Computed values

We ran DFT-PBEsol on the (10-11) surface plane of Ta2OsAl3 (P63/mmc) and found that its work function Φ is 4.39 eV.
We ran r2SCAN+rVV10 on the (001) surface plane of PtScTe (P4/nmm) and found that its work function Φ is 5.41 eV.
We ran DFT-r2SCAN on the (210) surface of LiAu2Sn (Fm-3m) and found that its work function Φ is 4.22 eV.
We ran DFT-r2SCAN on the (01-12) surface plane of Si4TeO11 (R-3c) and found that its work function Φ is 7.55 eV.